First-principles data

CoPd8 (space group I4/mmm, tetragonal)
functional: MACE-MPA-0 (machine-learned potential)
Hill shear modulus: 56.02 GPa
aggregate Young's modulus Y (VRH): 149.8 GPa
C11: 246.7 GPa
C12: 77.86 GPa
C13: 135.5 GPa
C33: 190.0 GPa

AgCuSb (space group I4/mmm, tetragonal)
functional: MACE-MPA-0 (machine-learned potential)
Hill shear modulus: 15.60 GPa
aggregate Young's modulus Y (VRH): 43.28 GPa
C11: 91.33 GPa
C12: 43.70 GPa
C13: 50.48 GPa
C33: 106.6 GPa